Calculated properties

| crystal | space group | method | calculated density [g/cm³] | E_compound − E_competing phases [meV/atom] | energy of cohesion [eV per atom] | expt. |
|---|---|---|---|---|---|---|
| NaAuF4 | I4/mcm | DFT-r2SCAN | 5.98 | -98 | 3.25 | density = 5.88 g/cm³ (KBrF4 type, powder, X-ray density) |